When Zn<sub>5</sub>CdSr<sub>3</sub>O<sub>9</sub> (Cc, #9) is calculated with r2SCAN, for one domain at 0 K, the magnitude of d<sub>33</sub> along [001] is 23.4 pC/N.
When GaCsSI<sub>2</sub> (P-1, #2) is calculated with r2SCAN, the cell volume per atom is 43.1 Å³ per atom.
When Pt<sub>3</sub>YH (R3m, #160) is calculated with PBEsol, the magnetic moment is 0.00 Bohr magnetons per atom.
We ran r2SCAN on In<sub>5</sub>LiNa (P4/mmm, #123) and found that its photon-energy span of the hyperbolic band is 0.00 eV, its chroma C* is 0.00, its lightness index L* is 93, its a* (CIE 1976 L*a*b*) is 0.00, its b* color value (+ yellow, − blue) is 0.00 and its smallest principal plasma frequency ħω_p is 6.99 eV.
We ran r2SCAN+rVV10 on InHf<sub>3</sub>H<sub>2</sub> (Ama2, #40) and found that its free-carrier plasma frequency along the direction where it is highest is 3.83 eV and its range of the plasma energy ħω_p over all directions (highest minus lowest) is 0.56 eV.
When ThYCTe (R3m, #160) is calculated with r2SCAN, the calculated density is 8.05 g/cc, the signed distance to the hull of all other phases (positive above) is 22 meV/atom, the energy of cohesion is 6.01 eV/atom and the density of states at the Fermi level is 0.60 per eV per atom.
We ran r2SCAN+rVV10 on WK<sub>4</sub>GeP<sub>4</sub> (I222, #23) and found that its calculated minimum direct energy gap is 1.35 eV.
We ran anisotropic Eliashberg theory in r2SCAN on Y<sub>2</sub>C<sub>2</sub>HBr (Cm, #8) and found that its anisotropic Migdal–Eliashberg critical temperature T<sub>c</sub> calculated with r²SCAN is 10.4 K.
When LiNaSO<sub>4</sub> (P1, #1) is calculated with r2SCAN, of the electrons alone, at long wavelengths, the RI is 1.488 and the birefringence δ is 0.009. Experiment gives LiNaSO4 (trigonal 3m, P31c) a refractive index of 1.495 (along c).
When Cr<sub>3</sub>Sc<sub>2</sub>O<sub>12</sub> (P2<sub>1</sub>3, #198) is calculated with r2SCAN (remark: without LO-TO splitting), the top zone-centre optical mode is 1053 cm-1.
We ran a learned potential, harmonic, on a structure that the potential relaxed and DFT didn't on KBSe<sub>2</sub> (C2/c, #15) (element: K) and found that its minimum optical mode frequency at Γ from a machine-learning force field (MLFF, imaginary modes negative) is 12 cm-1, its ω<sub>max</sub>(Γ) (MLIP, no LO-TO splitting) is 727 cm-1, its MLIP-predicted frequency of the softest cell-doubling mode (negative for an unstable mode) is 26 cm-1, its largest imaginary phonon frequency from a machine-learning potential (given as negative, 0 if none) is 0 cm-1, its highest phonon frequency from a machine-learned interatomic potential is 735 cm-1 and its MLIP-predicted mean phonon wavenumber is 239 cm-1.
When TlFeO2 (I-42d) is calculated with r2SCAN, the calculated density is 7.40 g/cc and the energy of cohesion is 4.43 eV/atom.